Simulation summary

| formula | system | theory | result |
|---|---|---|---|
| MoS2 | primary S recoil, 2H, 3-fold Mo-coordinated PKA, 150 atoms, T = 0 K, r2SCAN+rVV10 lattice constants, PKA direction [-0.11 -0.89 1 -0.55] at 104° to a bond, impact parameter 1.1 Å on the S atom 4.7 Å ahead, one run, E_PKA = 14.3 eV | r2SCAN molecular dynamics | distance between the recoiling atom and its original site 39.93 fs into the recoil 2.89 Å; distance between the recoiling atom and its original site 61.12 fs into the recoil 3.44 Å; distance between the recoiling atom and its original site 90.46 fs into the recoil 3.72 Å; distance between the recoiling atom and its original site 132.38 fs into the recoil 4.70 Å; distance between the recoiling atom and its original site 200.55 fs into the recoil 5.20 Å; distance between the recoiling atom and its original site 295.64 fs into the recoil 5.11 Å |
| AlF3 | primary Al recoil, α-AlF3 structure, struck atom bonded to 6 F, 176-atom cell, T = 0 K, recoil along [1 -0.81 -0.19 0.09] (four-index hexagonal axes), 38° off the nearest bond vector, passing 1.0 Å from the F atom 3.4 Å ahead, one 42.8 eV recoil run | r2SCAN molecular dynamics | distance between the recoiling atom and its original site 404.63 fs into the recoil 0.17 Å |